DFT results

With hybrid DFT (HSE06), we obtain for cesium tin bromide (P4/mbm, tetragonal) a computed E_g of 1.14 eV.
With DFT (r2SCAN), we obtain for ordered Ge₀.₃₇₅Si₀.₆₂₅ (Fmm2, orthorhombic) a cell parameter a of 7.802 Å, a b of 7.807 Å, a c-axis length of 11.04 Å, a volumetric mass density of 3.541 g/cm³ and an average nearest-neighbor distance of 2.374 Å.
With PET-MAD-S 1.6 (machine-learned potential), we obtain for ordered ZrSi₁.₅Ge₁.₅C (R3m, rhombohedral) an average volume per atom of 18.2 Å³/atom.
Calculations on Fr₂PdF₅ (P4/mmm, tetragonal) with PET-MAD-S 1.6 (machine-learned potential) (remark: without LO-TO splitting) yield a highest phonon wavenumber at q = 0 (without LO–TO splitting) of 515 cm-1.